Simulation summary

At the PBEsol + Landauer transport level, manganese at a coherent Σ3 (111)[1-10] twin boundary in face-centered cubic iridium (taking the place of iridium atoms, 1.3 solute atoms per square nanometre) (remark: the same calculation in r2SCAN missed its lab check on pure metals' clean boundaries; what a magnetic solute adds depends strongly on the functional; may not be converged) shows a RA of the spin-up channel alone of 0.257 fΩ m² and a spin-down specific resistance of 0.358 fΩ m².
At the PBEsol + Landauer transport level, cobalt at the (001) twist boundary (Σ5) of fcc copper (taking the place of copper atoms, 1.56 solute atoms per square nanometre) (remark: the same calculation in r2SCAN missed its lab check on pure metals' clean boundaries; the functionals differ widely on the added resistance; what a magnetic solute adds depends strongly on the functional; may not be converged) shows a RA of the spin-up channel alone of 0.324 fΩ m² and a spin-down specific resistance of 0.748 fΩ m².
According to LDA + Landauer transport, Mn substituting for Al at the Σ3 (112)[1-10] symmetric tilt grain boundary in L12 Al3Sc (1.22 solute atoms per nm²) (remark: the same calculation in r2SCAN missed its lab check on pure metals' clean boundaries; what a magnetic solute adds depends strongly on the functional; may not be converged) has a RA of the spin-up channel alone of 3.80 fΩ m² and a spin-down specific resistance of 3.46 fΩ m².
At the r2SCAN + Landauer transport level, Mn substituting for Si at the Σ9 (221)[1-10] symmetric tilt grain boundary in fluorite CoSi2 (0.79 solute atoms per nm²) (remark: this method missed its lab check on pure metals' clean boundaries; what a magnetic solute adds depends strongly on the functional; the functionals differ on the solute's moment; may not be converged) shows a RA of the spin-up channel alone of 5.62 fΩ m² and a spin-down specific resistance of 5.59 fΩ m².
At the LDA + Landauer transport level, Mn occupying Al sites at a symmetric tilt boundary in CsCl-type NiAl (Σ = 5, boundary plane (210), tilt axis [001]) (GB solute coverage = 5.45 atoms nm⁻²) (remark: the same calculation in r2SCAN missed its lab check on pure metals' clean boundaries; what a magnetic solute adds depends strongly on the functional; may not be converged) shows a RA of the spin-up channel alone of 2.01 fΩ m² and a spin-down specific resistance of 2.10 fΩ m².